DFT results

1. non-crystalline In–Ga–Zn oxide with [In]:[Ga]:[Zn] = 5:1:6, O atom (bonded to 2 In and 1 Ga at 1.86 to 2.22 Å), defect-free, melt-quenched sample 1: LAK on r2SCAN geometries (remark: such values missed their lab check; a learned potential made the glass) ¹⁷O NMR quadrupolar coupling parameter C_Q 3.30 MHz